| formula | symmetry | system | method | electronic density of states near the Fermi level (within about 0.2 eV) [states/eV per atom] | E_strained − E_unstrained [meV/atom] | uniaxial stress σ (positive in tension) [GPa] |
|---|---|---|---|---|---|---|
| ordered In0.5Ga0.5P0.5Sb0.5 | R3m | under uniaxial strain of +2.4% in the [0001] direction | DFT-PBEsol | 0.102 | 4.584 | 2.198 |